Simulation summary

[PBEsol] Cd2 Mg1 Se4 Zn1 (Amm2, No. 38), -1.2% uniaxial strain along [100]: longest Cd bond length in the first coordination shell = 2.645 angstrom, mean transverse strain ε_trans = 0.409 %